Simulation summary

* VReO6 [I4, no. 79]: DFT (r2SCAN) magnetic moment per atom 0.00 μB per atom
* NaGeBr3 [R-3, no. 148]: r2SCAN+rVV10 magnetic moment per atom 0.00 μB per atom
* VB3 [P6/mmm, no. 191]: DFT (r2SCAN) magnetic moment per atom 0.00 μB per atom
* PbGaO(PO4) [P212121]: DFT (r2SCAN) magnetic moment per atom 0.00 μB per atom
* TlSc2Ga3O9 [P6_3cm, no. 185]: DFT (r2SCAN) magnetic moment per atom 0.00 μB per atom
* BaMo2N4 [P6_322, no. 182]: DFT-PBEsol magnetic moment per atom 0.00 μB per atom
* AgBiSCl2 [Cmcm, no. 63]: r2SCAN+rVV10 magnetic moment per atom 0.00 μB per atom
* MgAl2O4 [R32, no. 155]: DFT (r2SCAN) magnetic moment per atom 0.00 μB per atom